When GaAl4N5 (space group I4/m) is calculated with vdW-DF3-opt2 (remark: doubtful: it includes the strain energy of another functional's geometry), the E_form is -1.18 eV atom⁻¹. We ran r2SCAN on KTlCdSnTe4 (space group I222) and found that its E_form is -0.60 eV atom⁻¹. When monoclinic In7Te4Tl (space group Cm, monoclinic) is calculated with PET-OMAD-S (machine-learned potential), the E_form is -0.17 eV atom⁻¹. We ran rVV10 on a 2D sheet of rhombohedral Ag2Br6Mo (space group R-3, rhombohedral) (1 monolayer) and found that its E_form is -0.60 eV atom⁻¹. When orthorhombic Ca2CuNiSn4 (space group Amm2, orthorhombic) is calculated with r²SCAN+rVV10 (remark: doubtful: it includes the strain energy of another functional's geometry), the E_form is -0.46 eV atom⁻¹. When Ag2SnSeTe2 (space group Cmc21) is calculated with r²SCAN+SOC (remark: doubtful: it includes the strain energy of another functional's geometry), the E_form is -0.19 eV atom⁻¹. We ran PET-OMat-S (machine-learned potential) on rhombohedral MoTa7 (space group R-3m, rhombohedral) and found that its E_form is -0.04 eV atom⁻¹. When Ag2MnF6 (space group C2/m) is calculated with r2SCAN (remark: doubtful: it includes the strain energy of another functional's geometry), the E_form is -2.07 eV atom⁻¹.